Simulation summary

* BN (F-43m), C on N's site next to Si on B's site, charge +1, spin 1/2, about C3v symmetry, nucleus: B with 4 N at 1.56 Å, 2.83 Å from the atom with the most spin, mean of 3 alike: r²SCAN on HSE06 geometries (remark: probably depends on the cell's size; in a test radical the isotropic part was over 25% off the all-electron value) isotropic ¹¹B hyperfine coupling a -5.33 MHz, axial ¹¹B hyperfine coupling b (A∥ = a + 2b) 0.33 MHz